With r2SCAN on r2SCAN+rVV10 geometries, we obtain for one CO2 molecule in non-crystalline SiOCN with 11 atom % H (represented by Si40O40N18C10H14) (at one cell's lowest site, centred 2.85 Å from the nearest atom of the undisturbed glass, closest contact O to H 2.18 Å) (remark: not checked against measurements; the glass is a bond-switching model; for the intact gas, which may also react with the glass) an incorporation energy relative to the isolated gas species (negative if bound) of -0.22 eV. With RPBE on r2SCAN geometries, we obtain for Rh at an interstitial site (Rh_i) in Si2 Ti1 in Fddd (remark: not checked against measurements) a solution energy of Rh relative to bulk Rh of 1.46 eV. With RPBE on r2SCAN geometries, we obtain for interstitial Ni in MoN in Pnma (remark: not checked against measurements; the perfect host can distort, which makes this less sure) a solution energy of Ni relative to bulk Ni of 4.47 eV. With PBEsol on r2SCAN geometries, we obtain for an V atom dissolved interstitially in amorphous Ta36Si14N50 (relaxed from the largest voids, mean over sites) (remark: not checked against measurements; a learned potential made the glass; the glass settled further at some sites) a solution energy referenced to bulk V of -0.69 eV. With r2SCAN+rVV10 on r2SCAN geometries, we obtain for an extra Ga atom in hydrogenated amorphous silicon carbide (SiC:H) with 42% H (charge +1, Fermi level at mid-gap, mean over cells' lowest sites) (remark: not checked against measurements; the glass is a bond-switching model) a solution energy referenced to bulk Ga of 2.09 eV and a solution energy relative to a free Ga atom of -0.94 eV. With r2SCAN+rVV10, we obtain for one NO molecule in amorphous silicon oxycarbide with 9% C and no H (modelled as Si42C10O64) (at one cell's lowest site, centred 2.91 Å from the nearest atom of the undisturbed glass, closest contact N to O 2.97 Å) (remark: not checked against measurements; the glass is a bond-switching model; the search can miss sites where the gas takes an electron or reacts) an incorporation energy relative to the isolated gas species (negative if bound) of -0.38 eV and a zero-point energy (ZPE) contribution to the energy of solution of 0.03 eV. Calculations on an Ba atom dissolved interstitially in amorphous Si3N4 (charge 0, mean over cells' lowest sites) with r2SCAN+rVV10 on r2SCAN geometries (remark: not checked against measurements; a learned potential made the glass; the guest binds to a flaw of the glass in some cells) yield a solution energy referenced to bulk Ba of -2.25 eV and a solution energy relative to a free Ba atom of -4.45 eV. With RPBE on rescaled r2SCAN geometries, we obtain for H trapped at a vacancy of Al in CuAl2 in I4/mcm (H next to 2 Al, including the vacancy's formation, H taken from H2 gas, removed Al referred to the pure element) (remark: not checked against measurements) a solution energy without ZPE correction of 1.57 eV and a ZPE-corrected solution energy (ZPE from r2SCAN) of 1.63 eV. With RPBE on rescaled r2SCAN geometries, we obtain for one boron atom captured by a single vacancy in Mo in Im-3m (B next to 13 Mo, including the vacancy's formation, B taken from α-rhombohedral B) (remark: not checked against measurements) a solution energy without ZPE correction of 1.95 eV. With PBE0-D3(BJ) on r2SCAN+rVV10 geometries, we obtain for one He atom in amorphous AlN (at one cell's lowest site, centred 2.47 Å from the nearest atom of the undisturbed glass, closest contact He to Al 2.49 Å) (remark: not checked against measurements; a learned potential made the glass) an incorporation energy relative to the isolated gas species (negative if bound) of 0.22 eV. Calculations on one N2 molecule in glassy ZrO2 (at one cell's lowest site, centred 0.74 Å from the nearest atom of the undisturbed glass, closest contact N to Zr 2.43 Å) with PBE0-D3(BJ) on r2SCAN+rVV10 geometries (remark: not checked against measurements; a learned potential made the glass; bonds of the glass change; for the intact gas, which may also react with the glass) yield an incorporation energy relative to the isolated gas species (negative if bound) of 1.74 eV. Calculations on O at a vacancy trap on the Au sublattice of Al2 Au1 in Fm-3m (O next to 3 Al, including the vacancy's formation, O taken from O2 gas, removed Au referred to the pure element) with r2SCAN+rVV10 on rescaled r2SCAN geometries (remark: not checked against measurements) yield a solution energy without ZPE correction of -0.88 eV and a ZPE-corrected solution energy (ZPE from r2SCAN) of -0.86 eV. Calculations on Na incorporated on the Ta sublattice (Na_Ta) in Si2 Ta1 in P6_222 (rich limits set by the pure elements or spontaneous vacancies, ignoring other compounds) with r²SCAN (remark: not checked against measurements) yield a heat of solution of bulk sodium at the Ta-rich limit of 3.94 eV and a heat of solution of bulk sodium at the Si-rich limit of 2.56 eV. Calculations on an Cu atom dissolved interstitially in amorphous Al2SiO5 (charge +2, Fermi level at mid-gap, mean over cells' lowest sites) with PBEsol on r2SCAN geometries (remark: not checked against measurements; a learned potential made the glass) yield a solution energy referenced to bulk Cu of 2.96 eV and a solution energy relative to a free Cu atom of -1.11 eV. Calculations on Ag on Ni's site in NiSi in Pnma (rich limits set by the pure elements or spontaneous vacancies, ignoring other compounds) with optB86b-vdW on r2SCAN geometries (remark: not checked against measurements) yield a heat of solution of bulk silver at the Ni-rich limit of 2.42 eV and a heat of solution of bulk silver at the Si-rich limit of 1.44 eV. With r2SCAN on r2SCAN+rVV10 geometries, we obtain for one N2 molecule in densified a-SiO2 (at one cell's lowest site, centred 2.47 Å from the nearest atom of the undisturbed glass, closest contact N to O 2.67 Å) (remark: not checked against measurements; the glass is a bond-switching model) an incorporation energy relative to the isolated gas species (negative if bound) of 0.57 eV. With r²SCAN, we obtain for Pt incorporated on the Mo sublattice (Pt_Mo) in Mo1 Si2 in I4/mmm (rich limits set by the pure elements or spontaneous vacancies, ignoring other compounds) (remark: not checked against measurements; may not be converged with the cell's size) a heat of solution of bulk platinum at the Mo-rich limit of 2.19 eV and a heat of solution of bulk platinum at the Si-rich limit of 0.78 eV. With PBEsol on r2SCAN geometries, we obtain for an extra Sn atom in amorphous InGaZnO4 (charge +4, Fermi level at mid-gap, mean over cells' lowest sites) (remark: not checked against measurements; a learned potential made the glass) a solution energy referenced to bulk Sn of -3.48 eV and a solution energy relative to a free Sn atom of -7.04 eV. Calculations on one triplet O2 molecule in hydrogenated amorphous silicon carbide (SiC:H) with 42% H (modelled as Si40C44H60) (at one cell's lowest site, centred 2.24 Å from the nearest atom of the undisturbed glass, closest contact O to H 2.42 Å) with r2SCAN+rVV10 (remark: not checked against measurements; the glass is a bond-switching model; the search can miss sites where the gas takes an electron or reacts) yield an incorporation energy relative to the isolated gas species (negative if bound) of -0.14 eV and a zero-point energy (ZPE) contribution to the energy of solution of 0.03 eV. With rev-vdW-DF2 on r2SCAN+rVV10 geometries, we obtain for one He atom in glassy HfAl2O5 (at one cell's lowest site, centred 2.37 Å from the nearest atom of the undisturbed glass, closest contact He to O 2.41 Å) (remark: not checked against measurements; a learned potential made the glass) an incorporation energy relative to the isolated gas species (negative if bound) of 0.34 eV. Calculations on one Xe atom in trigonally bonded (sp²) a-BN (at one cell's lowest site, centred 3.22 Å from the nearest atom of the undisturbed glass, closest contact Xe to B 3.23 Å) with rev-vdW-DF2 on r2SCAN+rVV10 geometries (remark: not checked against measurements; the glass is a bond-switching model) yield an incorporation energy relative to the isolated gas species (negative if bound) of -0.41 eV. With PBEsol on r2SCAN geometries, we obtain for Ru at a substitutional site (Ru_Hf) in Hf in P6_3/mmc (remark: not checked against measurements) a solution energy of Ru relative to bulk Ru of 0.15 eV. Calculations on antimony interstitial in hydrogenated silicon nitride glass (SiN:H), 20 at.% hydrogen (charge +3, Fermi level at mid-gap, mean over cells' lowest sites) with r²SCAN (remark: not checked against measurements; the glass is a bond-switching model; the guest binds to a flaw of the glass in some cells) yield a solution energy referenced to bulk Sb of 5.79 eV and a solution energy relative to a free Sb atom of 3.25 eV. Calculations on Au incorporated on the Ti sublattice (Au_Ti) in Al1 N2 Ti1 in I4_1/amd (an ordered alloy) with optB86b-vdW on r2SCAN geometries (remark: not checked against measurements) yield an E_sol(Au), μ_Au = E_bulk(Au), μ_Ti = E_bulk(Ti) of 8.19 eV. Calculations on Cu incorporated on the N sublattice (Cu_N) in N5 Ta4 in I4/m (the lowest of the inequivalent sites) with RPBE on r2SCAN geometries (remark: not checked against measurements) yield a heat of solution of copper (references: bulk Cu, N2) of 3.26 eV. Calculations on Ni incorporated on the Ti sublattice (Ni_Ti) in N1 Ti2 in P4_2/mnm (rich limits set by the pure elements or spontaneous vacancies, ignoring other compounds) with RPBE on r2SCAN geometries (remark: not checked against measurements) yield a heat of solution of bulk nickel at the Ti-rich limit of 2.39 eV and a heat of solution of bulk nickel at the N-rich limit of 0.61 eV. With r²SCAN, we obtain for an Ru atom dissolved interstitially in amorphous GeSe2 (charge -1, Fermi level at mid-gap, mean over cells' lowest sites) (remark: not checked against measurements; a learned potential made the glass; the guest binds to a flaw of the glass in some cells; an electronic state is unsure) a solution energy referenced to bulk Ru of 0.00 eV and a solution energy relative to a free Ru atom of -6.28 eV. With DD-PBE0 on r2SCAN geometries, we obtain for an Al atom dissolved interstitially in amorphous Si2N2O (charge +3, Fermi level at mid-gap, mean over cells' lowest sites) (remark: not checked against measurements; a learned potential made the glass; the guest binds to a flaw of the glass in some cells) a solution energy relative to a free Al atom of -1.36 eV. With RPBE on r2SCAN geometries, we obtain for Al incorporated on the Ir sublattice (Al_Ir) in Ir1 O2 in P4_2/mnm (rich limits set by the pure elements or spontaneous vacancies, ignoring other compounds) (remark: not checked against measurements) a heat of solution of bulk aluminum at the Ir-rich limit of -5.40 eV and a heat of solution of bulk aluminum at the O-rich limit of -7.22 eV. Calculations on Si incorporated on the Mo sublattice (Si_Mo) in Mo2 N1 in I4_1/amd with RPBE on r2SCAN geometries (remark: not checked against measurements; the host's order may not be its lowest; the perfect host can distort, which makes this less sure; the ideal crystal is unstable in this method; may not be converged with the cell's size) yield an E_sol(Si), μ_Si = E_bulk(Si), μ_Mo = E_bulk(Mo) of 0.47 eV. With r²SCAN, we obtain for Mo on Sc's site in Al3Sc in Pm-3m (rich limits set by the pure elements or spontaneous vacancies, ignoring other compounds) (remark: not checked against measurements) a heat of solution of bulk molybdenum at the Al-rich limit of -0.32 eV and a heat of solution of bulk molybdenum at the Sc-rich limit of 1.64 eV. Calculations on N at an interstitial site (N_i) in Al in Fm-3m (most stable site, N next to 4 Al, N taken from NH3 with release of H2) with PBEsol on rescaled r2SCAN geometries (remark: the same calculation in r2SCAN missed its lab check on heats of solution) yield a solution energy without ZPE correction of 0.36 eV and a ZPE-corrected solution energy (ZPE from r2SCAN) of -0.04 eV.